Simulation summary

BeCu2SiS4 (I-42m) by DD-r²SCANH with spin-orbit coupling -> excess of the smallest direct bandgap over the fundamental bandgap at the DD-r2SCANH level 0.16 eV
GeTa4O12 (I-4) by DD-r²SCANH with spin-orbit coupling -> excess of the smallest direct bandgap over the fundamental bandgap at the DD-r2SCANH level 0.14 eV
smirnite (Bi2O5Te) by DD-r²SCANH with spin-orbit coupling -> excess of the smallest direct bandgap over the fundamental bandgap at the DD-r2SCANH level 0.00 eV
LuHO (F-43m) by DD-r²SCANH with spin-orbit coupling -> excess of the smallest direct bandgap over the fundamental bandgap at the DD-r2SCANH level 0.55 eV
Be3HgTe4 (I-42m) by DD-r²SCANH with spin-orbit coupling -> excess of the smallest direct bandgap over the fundamental bandgap at the DD-r2SCANH level 0.40 eV
W2O3(BO3)2 (R32) by DD-r²SCANH with spin-orbit coupling -> excess of the smallest direct bandgap over the fundamental bandgap at the DD-r2SCANH level 0.06 eV
Ir4Si3As2Te3 (Pc) by DD-r²SCANH with spin-orbit coupling -> excess of the smallest direct bandgap over the fundamental bandgap at the DD-r2SCANH level 0.00 eV
NbCrInO7 (P3) by DD-r²SCANH with spin-orbit coupling -> excess of the smallest direct bandgap over the fundamental bandgap at the DD-r2SCANH level 0.00 eV
As6S5 (P1) by DD-r²SCANH with spin-orbit coupling -> excess of the smallest direct bandgap over the fundamental bandgap at the DD-r2SCANH level 0.12 eV
Na3SbO4 (P2/c) by DD-r²SCANH with spin-orbit coupling -> excess of the smallest direct bandgap over the fundamental bandgap at the DD-r2SCANH level 0.01 eV
Zr8O15H2 (Pmm2) by DD-r²SCANH with spin-orbit coupling -> excess of the smallest direct bandgap over the fundamental bandgap at the DD-r2SCANH level 0.02 eV
W2V2O11 (P-1) by DD-r²SCANH with spin-orbit coupling -> excess of the smallest direct bandgap over the fundamental bandgap at the DD-r2SCANH level 0.00 eV